Computed values

rev-vdW-DF2 gives Rh(acac)(cod) adsorbed on Rh(111) precovered with 5.1 H per nm² (1.57 nm² cell, acac: acetylacetonate, cod: 1,5-cyclooctadiene) a length of the longest Rh-C bond within the adsorbed species of 2.15 Å.